First-principles data

compound & system & functional & remark & distance from F to the nearest surface Ru atom [angstrom] & F-Ru bond length to surface (max) [angstrom] & accepted H-bond length (H···acceptor, F donor) [angstrom] & Δz above the uppermost heavy atom of the adsorbate-free surface [angstrom] \\
\hline
Ru(0001), with a full layer of H in fcc hollows & F atom (bonded to 3 Ru of the surface; accepting an H bond from F) of reacted F2 (split into HF (with H from the slab, with no bond to the surface) and F (on Ru)), coverage 0.99 per nm² & r2SCAN+rVV10 & other products may be lower & 2.27 & 2.34 & 1.66 & 1.7 \\